| formula | space group | method | remark | ΔHf [eV/atom] |
|---|---|---|---|---|
| TaTi5 | P6/mmm | MS0 | - | 0.05 |
| BaGaGeF | P4/nmm | PET-MAD-S 1.6 (machine-learned potential) | - | -1.86 |
| Ga4Al3NAs6 | R3m | r²SCAN | - | -0.44 |
| ZrRhAl5 | P4/mmm | HSE | doubtful: it includes the strain energy of another functional's geometry | -0.76 |
| Ga4SbAs3 | Cmc2_1 | SCAN | doubtful: it includes the strain energy of another functional's geometry | -0.28 |
| Zr5Se4 | I4/m | optB88-vdW | - | -1.17 |
| Pt3TaTeSe7 | Pm | r2SCAN+D3(BJ) | - | -0.50 |
| Hg3Pb2S2Te3 | Cm | GGA-PBEsol | - | -0.17 |